With r2SCAN+rVV10, we obtain for SbSCl (Pnma) a hole mass (harmonic mean over directions) of 0.680 m_e.
With PBE+D3, we obtain for Mg3Zn5S4Se4 (Pm) (+1.5% uniaxial strain along [010], other dimensions held) a hole mass (harmonic mean over directions) of 0.391 m_e.
Calculations on M'-type LuTaO4 (+2% uniaxial strain along [010]) with DFT (PBEsol) yield a hole mass (harmonic mean over directions) of 1.808 m_e, an energy relative to the unstrained cell of 1.278 meV/atom and a uniaxial stress, positive in tension of 1.724 GPa.
With DFT-LDA, we obtain for GeBi3SbS7 (P3m1) (-3% biaxial strain in the (0001) plane) (remark: doubtful: the gap is so narrow that the bands may be inverted) a hole mass (harmonic mean over directions) of 0.117 m_e.
With DFT (PBEsol), we obtain for LiBiO3 (R32) (remark: doubtful: the gap is so narrow that the bands may be inverted) a hole mass (harmonic mean over directions) of 3.295 m_e.
With PBE+D3(BJ), we obtain for HfSnSe4 (P-3m1) (+1.6% biaxial strain in the (0001) plane, other dimensions held) a hole mass (harmonic mean over directions) of 0.484 m_e, an energy relative to the unstrained cell of 5.182 meV/atom and a mean in-plane stress, positive in tension of 2.063 GPa.
Calculations on In2Al2S3Se (Pm) (+1.5% biaxial strain in the (010) plane) with DFT-LDA yield a hole mass (harmonic mean over directions) of 0.565 m_e.
With r2SCAN+rVV10, we obtain for Ge2SeTe (Pmn21) a hole mass (harmonic mean over directions) of 0.213 m_e.
Calculations on Ge5SiN8 (Pm) (+1% uniaxial strain along [010]) with DFT-LDA yield a hole mass (harmonic mean over directions) of 1.512 m_e.
With DFT (PBEsol), we obtain for Mg2ZnO3 (P-3m1) (+1.6% uniaxial strain along [0001], other dimensions held) a hole mass (harmonic mean over directions) of 1.052 m_e, an energy relative to the unstrained cell of 2.446 meV/atom and a uniaxial stress, positive in tension of 5.134 GPa.
Calculations on ScGe2SbTe5 (P3m1) with DFT-LDA yield a hole mass (harmonic mean over directions) of 0.137 m_e.
With r2SCAN meta-GGA, we obtain for Zr2PtNiSn2 (R3m) (+3% uniaxial strain along [1-100]) a hole mass (harmonic mean over directions) of 0.524 m_e.
With r2SCAN meta-GGA, we obtain for rock-salt RbBr (Fm-3m) a hole mass (harmonic mean over directions) of 1.529 m_e.
With PBE+D3(BJ), we obtain for In4TeSeS2 (R3m) (+3.38% shear strain between [1-100] and [0001]) (remark: doubtful: the gap is so narrow that the bands may be inverted) a hole mass (harmonic mean over directions) of 0.679 m_e.
With PBE+SOC, we obtain for CsCl-type CsAu (Pm-3m) a hole mass (harmonic mean over directions) of 0.224 m_e.
With LDA+U, we obtain for SnSrHfTiO6 (Pmm2) a hole mass (harmonic mean over directions) of 0.548 m_e.